DFT results

Crystal & Case & Method & Remark & Result \\
\hline
O-vacancy defect with H and F added, near the a-Al₂O₃/a-SiO₂ heterointerface & z = 1.2 Å into amorphous Al₂O₃, with z = 0 at interface 1 & HISS & one site in one model; includes a wider rearrangement of the stack; the same calculation in HSE06 missed its lab check & trap energy E_T − E_V for the +2/0 transition, with respect to the a-Al₂O₃ valence band 3.34 eV \\
O vacancy near the a-Al₂O₃/ZnO(11-20) interface & at a depth of 4.2 Å in amorphous Al₂O₃ from interface 1, 3-fold coordinated by Al & HSE06 & one site in one model; one charge is only metastable; a lower structure may be missing; this method missed its lab check & trap energy E_T − E_V for the +2/0 transition, with respect to the a-Al₂O₃ valence band 4.35 eV; E_CBM(a-Al₂O₃) − ε(+2/0) 1.09 eV \\